first transition state in the aqueous cleavage of the Ge-Ge bond of Ge(GeH3)(OH)2-GeH3 (a cluster model of germanium) by water (helped by HF), 3 further explicit waters, etchant at 1 mol/L, direct path with no adduct; at this point: Ge-O forms, Ge-Ge breaks and 3 H transfers by ωB97M-V/SMD//B3LYP-D4 → Wiberg bond index (WBI) for the Ge-Ge bond to the departing group 0.16, IAO partial charge of the central Ge 1.28 e, intrinsic atomic orbital (IAO) charge of the departing germanium -0.38 e, WBI of the forming Ge–O bond 0.69
beta-Si3N4 (0001) with 6.0 OH and 6.0 NH groups per nm², reaction O-H* + butanal → O-(butanal·H)*, 1.50 nm² cell, gas at 10 Pa by transition-state theory on HSE06-D3(BJ)//r²SCAN+rVV10 (remark: r2SCAN+rVV10 missed its lab check on sticking probabilities; an unconfirmed saddle; the slab has a lower form; with estimated vibrations) → kB T² d ln k/dT for the reaction from the adsorbed state at 250 °C 0.87 eV, decadic logarithm of the rate coefficient in s⁻¹ for reaction out of the adsorbed state at 250 °C 2.7, log10 kr (reverse reaction, kr in s⁻¹) at 250 °C 3.6, log10(forward TOF / s⁻¹) at 250 °C, without the back reaction -3.5
atomic C on Si-terminated IrSi(011) (axes b < a < c) by rev-vdW-DF2 (remark: this method missed its lab check) → formation energy relative to CH4(g) and H2(g) 2.89 eV
low-density non-crystalline InGaZnO4 (mass density 4.75 g/cm³), metal atom (of those within 4 Å) whose 1s level changes most at an O vacancy (charge +2) by r2SCAN (remark: such values missed their lab check; a learned potential made the glass; some sites include a lasting rearrangement of the glass) → largest magnitude of the ⁷¹Ga quadrupole coupling constant C_Q over 8 sites where the metal is Ga 60.1 MHz, standard deviation (1σ) of the magnitude of the ⁷¹Ga quadrupolar coupling constant C_Q over 8 sites where that atom is Ga 19.8 MHz